Calculated properties

compound  case  method  remark  thickness below which it is more stable than the wurtzite (P63mc) phase (at that phase's density) [nm]
a free film of layered hexagonal (P63/mmc) GaN  bare, from bulk and surface energies alone  LDA on r²SCAN+rVV10 geometries  the same calculation in r2SCAN+rVV10 missed its lab check; rough under about 2 nm  0.81